First-principles data

Crystal & Symmetry & Theory & Result \\
\hline
Ca3Ni2Zn2As4 & P-3m1, No. 164 & r²SCAN & states at the Fermi level per eV per atom of its element (Ca 3d) 0.15; states at the Fermi level per eV per atom of its element (Ni 3d) 1.11; states at the Fermi level per eV per atom of its element (Zn 3d) 0.004; states at the Fermi level per eV per atom of its element (As 4s) 0.008; states at the Fermi level per eV per atom of its element (As 4p) 0.29 \\
Ni4PdPt & Pmmm, No. 47 & r²SCAN & states at the Fermi level per eV per atom of its element (Ni 3d) 1.28; states at the Fermi level per eV per atom of its element (Pd 4d) 0.66; states at the Fermi level per eV per atom of its element (Pt 5d) 0.50 \\
Mg5ZrAg4 & P4/mmm & r²SCAN & states at the Fermi level per eV per atom of its element (Zr 4d) 1.23; states at the Fermi level per eV per atom of its element (Ag 4d) 0.025 \\
ordered Ag3In0.2Ga0.8 & P4/mmm, No. 123 & r²SCAN & states at the Fermi level per eV per atom of its element (Ag 4d) 0.052; states at the Fermi level per eV per atom of its element (In 5s) 0.11; states at the Fermi level per eV per atom of its element (In 5p) 0.52; states at the Fermi level per eV per atom of its element (Ga 4s) 0.11; states at the Fermi level per eV per atom of its element (Ga 4p) 0.60 \\
Sr2Mg5Ag4 & Immm, No. 71 & r²SCAN & states at the Fermi level per eV per atom of its element (Sr 4d) 0.90; states at the Fermi level per eV per atom of its element (Ag 4d) 0.027 \\
Y2MnFeGe2C & Cm, No. 8 & r²SCAN & states at the Fermi level per eV per atom of its element (Y 4d) 0.38; states at the Fermi level per eV per atom of its element (Mn 3d) 0.53; states at the Fermi level per eV per atom of its element (Fe 3d) 0.88; states at the Fermi level per eV per atom of its element (Ge 4s) 0.015; states at the Fermi level per eV per atom of its element (Ge 4p) 0.19; states at the Fermi level per eV per atom of its element (C 2p) 0.11 \\
B2 ScCu & Pm-3m & r²SCAN & states at the Fermi level per eV per atom of its element (Sc 3d) 0.76; states at the Fermi level per eV per atom of its element (Cu 3d) 0.10 \\
CuRuF5 & Imm2 & r²SCAN & states at the Fermi level per eV per atom of its element (Cu 3d) 0.98; states at the Fermi level per eV per atom of its element (Ru 4d) 1.13; states at the Fermi level per eV per atom of its element (F 2p) 0.090 \\